Calculations on the P-vacancy pair (PN–VGa) in wurtzite gallium(III) nitride in P63mc (μ_tot(q = -1) = 0 μB, μ_tot(q = -2) = 1 μB) with HISS (remark: the same atoms are lower as another defect; this method missed its lab check) yield a transition level ε(2-/-) measured from the VBM of 2.58 eV and a transition level ε(2-/-) measured down from the CBM of 1.48 eV. With r2SCAN+rVV10, we obtain for the etch step F(g) → F (on its neighbour Si), with none of the surface's bonds parted (the first reaction of F• near the Si-Si dimer bond of (*Si)2(*SiI)SiI) on dimer-reconstructed Si(100)-(2×1) surface with each dimer atom capped by one I (1.18 nm² supercell) (remark: includes the strain of a crowded layer; its electronic state is in doubt) a zero-point energy correction to the reaction energy, from separated reactants to product of 0.05 eV. Calculations on an In atom (bonded to 6 O at 2.10 to 2.59 Å) in amorphous 2:3:1 indium-gallium-zinc oxide (melt-quench model no. 3, without defects) with r2SCAN with semicore states (remark: such values missed their lab check, which had only other elements; a learned potential made the glass) yield a ¹¹⁵In NMR quadrupolar coupling parameter C_Q of -208 MHz. Calculations on an O atom (bonded to 1 Ga and 2 Zn; 2.46 Å from the defect) at an O vacancy holding two H (charge +2; as one H on metal and a hydroxyl; the missing O was bonded to 2 Ga and 1 Zn; nearest metals Ga at 1.8 Å, Ga at 1.9 Å, Zn at 3.2 Å, Ga at 3.4 Å and Ga at 3.5 Å) in amorphous Ga-Zn mixed oxide with a molar Ga-to-Zn ratio of 2:1 with HSE06 on r2SCAN geometries (remark: such values missed their lab check; a learned potential made the glass) yield a nuclear quadrupole coupling constant C_Q of ¹⁷O of 4.85 MHz. Calculations on the oxidative addition of H2S to Rh(acac)(CO) to form RhH(acac)(SH)(CO) in the gas phase (acac: acetylacetonate) with transition-state theory with Eckart tunneling on PW6B95-D3(BJ)//ωB97X-D3(BJ) (remark: the same calculation in ωB97M-V missed its lab check on rates; in ωB97M-V at 300 °C it's limited by collisions, so only an upper bound; overstated, as the saddle lies below the reactants; may be far slower at low pressure) yield a log₁₀[k_∞(100 °C)/(cm³ molec⁻¹ s⁻¹)] of -9.4, a log₁₀[k_∞(200 °C)/(cm³ molec⁻¹ s⁻¹)] of -9.3, a log₁₀[k_∞(300 °C)/(cm³ molec⁻¹ s⁻¹)] of -9.3 and a log₁₀[k_∞(400 °C)/(cm³ molec⁻¹ s⁻¹)] of -9.3. Calculations on a single Rh adatom supported on a MoTe2 monolayer sheet with rev-vdW-DF2 (remark: the same calculation in r2SCAN+rVV10 missed its lab check on barriers) yield a lowest hopping diffusion barrier of 0.881 eV. With DFT-PBEsol, we obtain for the band of the antisymmetric Si-C stretch of CH3 bonded to Si (mixed with the rock of CH3 bonded to Si; the lower in wavenumber of 2 such; 2 modes per cell) at the reacting site after the step N-H* + SiMe3(NMe2) → N-SiMe3* + HNMe2 on amorphous Si3N4 surface terminated with 4.3 NH2 and 4.3 NH groups per nm² (1.2 nm² surface cell) (remark: one small patch, and a learned potential made the glass; the product may have lower forms) a mean length of the bonds involved in the stretch of 1.878 Å. With DFT-PBEsol, we obtain for germanium as a solute on the (110) face of cubic molybdenum in Im-3m (unreconstructed vicinal (5 4 -1) surface, steps along [1-11], terrace width 11.5 Å, one Ge per 8.1 Å of step length, Ge substituting for a surface-layer Mo atom in the middle of the terrace) a vertical distance above the unrelaxed terrace plane of 0.14 Å and a minimum Ge-Mo distance of 2.73 Å. With r2SCAN + Kubo-Greenwood on PBEsol geometries, we obtain for anti-site disordering in cubic ruthenium monoaluminide in Pm-3m (LRO parameter S = 0.00 (S = 1 ordered, S = 0 random), ferromagnetic starting moments, static lattice, direction-averaged, two-current model with spin channels in parallel) (remark: not checked against measurements; spin mixing could raise it; a cell changed shape, which a film might not allow; it may no longer have this structure; this functional tends to overestimate metals' moments; relaxed without spin) a residual electrical resistivity of 193 micro-ohm cm. Calculations on an ordered monolayer of the phosphonic acid C8H19O3P (R-PO(OH)2 → RPO3H* + ½ H2, R = octyl) on clean Pd(111) (5.09 molecules/nm², 1 per cell) with optB88-vdW on rev-vdW-DF2 geometries (remark: not checked against measurements; r2SCAN+rVV10's magnetism here may be an artefact) yield an average reaction energy per adsorbate (uncoated surface and gas as reference, negative = favourable) of -1.82 eV. Calculations on Ir(CH2CHCHCH2)Cp adsorbed on Ir(211) precovered with 7.7 CO per nm² (supercell area of 1.82 nm²) with r2SCAN+rVV10//rev-vdW-DF2 (remark: the same calculation in rev-vdW-DF2 missed its lab check on clean surfaces) yield a formation energy (against Ir(CH2CHCHCH2)Cp(g)) of -3.45 eV and a shift in adsorption energy vs. the clean surface (positive if weaker) of 1.65 eV. With RPBE on r2SCAN+rVV10 geometries, we obtain for (001)-oriented polar orthorhombic HfO2 (space group Pca2_1) between short-circuited (110)-oriented tungsten electrodes (8 cation planes thick, bcc W strained to fit the film, abrupt single-domain model, polarization counted from cubic fluorite, with 1 O removed for each outermost cation at its top interface, polarized toward the top interface) (remark: not checked against measurements; includes any change in the interface's reconstruction) an uncorrected reaction energy for oxygen loss from the stoichiometric interface, referred to O2 at 0 K of 4.08 eV per O removed. With LAK on r2SCAN geometries, we obtain for a Ga atom (bonded to 4 O; 3.23 Å from the defect) at an O vacancy with one H 3.8 Å away (charge -1; as H on metal; the missing O was bonded to 1 In, 1 Ga and 2 Zn; the metals nearest to the vacant site are Zn at 1.6 Å, In at 1.6 Å, Zn at 2.1 Å, Zn at 2.4 Å and Ga at 2.9 Å) in amorphous 1:1:4 indium-gallium-zinc oxide (remark: such values missed their lab check; a learned potential made the glass; it may ionize in a larger cell; metals trap two of the electrons, and in HSE06 such forms are almost never as stable as charge +1) a ⁷¹Ga quadrupolar coupling constant C_Q of -7.7 MHz. Calculations on an O atom (bonded to 2 In and 1 Ga; 3.14 Å from the defect) at an O vacancy holding one H (charge +1; as H on metal; the missing O was bonded to 1 In, 2 Ga and 1 Zn; nearest metals Ga at 1.8 Å, In at 2.0 Å, Ga at 2.6 Å, Zn at 3.1 Å and Ga at 3.2 Å) in amorphous 3:2:1 indium-gallium-zinc oxide with DFT-r2SCAN (remark: such values missed their lab check; a learned potential made the glass) yield a nuclear quadrupole coupling constant C_Q of ¹⁷O of 4.39 MHz and an electric-field-gradient (EFG) asymmetry η of 0.38. With rev-vdW-DF2, we obtain for CH3CHCH/NiAl(100) (Al-terminated) a smallest bond length between C of the adsorbate and Al of the surface of 2.00 Å, a longest intra-adsorbate C-H bond length of 1.12 Å and a r_max(C–C), adsorbate-internal bonds of 1.55 Å. With RPBE, we obtain for a 4-atom Sb cluster on bare RuO2(110) (lowest form found, unreacted with the surface) (remark: the same calculation in r2SCAN+rVV10 missed its lab check; the program warned about an electronic state; the slab's magnetism may be an artefact) an E_b = [n E_adatom/slab − E_cluster/slab − (n − 1) E_slab]/n of 0.50 eV, a detachment energy of one atom to an isolated adatom of 0.69 eV, an average binding energy per atom of the supported cluster, free-atom reference (positive = bound) of 2.54 eV and a fragmentation energy into adsorbed clusters of 2 and 2 atoms of 0.05 eV.